compound; symmetry; theory; result
C₉H₁₃ClN₂O₆; P2₁; r2SCAN+rVV10; "nearest-neighbour H–O distance 0.97 Å; nearest-neighbour H–N distance 1.03 Å; nearest-neighbour C–H distance 1.08 Å; nearest-neighbour C–O distance 1.22 Å; nearest-neighbour O–N distance 1.23 Å; shortest C–C bond length 1.38 Å"
CsNbOCl₄; C2; r2SCAN+rVV10; average volume per atom 25.9 Å3/atom
Ca₃(BO₃)₂; P1̄; r2SCAN; "elastic constant C45 14.2 GPa; elastic constant C46 -1.2 GPa; elastic constant C56 -13.5 GPa"
Pr2Cu2Cd; C2/m; r2SCAN; "Im ε_inter at ħω = 3 eV 11; Im ε_inter at ħω = 5 eV 6.1"
Zr₃Fe₈Al; P3m1; r2SCAN; "average Bader charge of Zr 1.36 e; average Bader charge of Fe -0.59 e; average Bader charge of Al 0.61 e"
NiAlIrO6; P-31c; r2SCAN+U; incompressibility 160 GPa
Rb₂Pd₃Se₄; Fddd; r2SCAN+rVV10; average volume per atom 26.2 Å3/atom
BaPt2In; P63/mmc; r2SCAN; "Im ε_inter at ħω = 0.5 eV 67; Im ε_inter at ħω = 0.75 eV 40; Im ε_inter at ħω = 1 eV 19; Im ε_inter at ħω = 1.25 eV 12; Im ε_inter at ħω = 1.5 eV 10; Im ε_inter at ħω = 2 eV 8.6"